First-principles data

Task: estimate the DFT (r2SCAN) result for BaSc8Zr31 (P-6m2, no. 187).
Answer: E_form 0.1 eV atom⁻¹

Task: estimate the DFT (r2SCAN) result for Cr2NbO3 (P4/mmm, no. 123).
Answer: B0 214 GPa

Task: estimate the r2SCAN+rVV10 result for CdBe4Te5 (Cmc21, no. 36).
Answer: theoretical density 5.34 g/cm3, E_compound − E_competing phases 28 meV/atom and cohesive energy 3.38 eV atom⁻¹

Task: estimate the r2SCAN+U result for MnTiV4O14 (P-3, no. 147).
Answer: G 29 GPa and Young's modulus E 66 GPa

Task: estimate the DFT (r2SCAN) result for Ni18ZnGa11Al6 (P-62m, no. 189).
Answer: G 81 GPa and Young's modulus E 205 GPa

Q: What does DFT (r2SCAN) give for ThCr2Si2-type LaCo2P2?
A: The G is 64 GPa and the Young's modulus E is 163 GPa.

Task: estimate the hybrid DFT (HSE06) result for Cu2TiO3 (P4/mmm, no. 123).
Answer: calculated Eg 3.4 eV

Task: estimate the DFT (r2SCAN) result for VBO4 (I-4, no. 82).
Answer: G 24 GPa and Young's modulus E 52 GPa

Task: estimate the r2SCAN+rVV10 result for the (100) surface of NiTe3 (P2/m) (no spin).
Answer: vacuum work function 4.5 eV

Q: What does r2SCAN+rVV10 give for VMnSn2Sb2 (F222, no. 22)?
A: The B0 is 74 GPa.

Q: What does hybrid DFT (HSE06) give for Ba2Sr2O(O2)3 (Pmma, no. 51)?
A: The calculated Eg is 4.6 eV.

Q: What does r2SCAN+U give for delafossite CoPdO2 (R-3m, no. 166)?
A: The theoretical density is 7.99 g/cm3, the E_compound − E_competing phases is -16 meV/atom and the electronic density of states at the Fermi level N(EF) is 0.12 per eV per atom.

Q: What does HSEsol give for AgTi3Se6 (P-31m, no. 162)?
A: The calculated Eg is 0.0 eV.

Task: estimate the DFT (r2SCAN) result for Co2SeS3 (R-3).
Answer: net magnetization 0.3 Bohr magnetons per atom

Q: What does DFT (PBEsol) give for Sc2C (P-3m1)?
A: The V/N is 18 A^3/atom.

Q: What does DFT (r2SCAN) give for Au2Zr5N4 (P-3m1, no. 164)?
A: The V/N is 14 A^3/atom.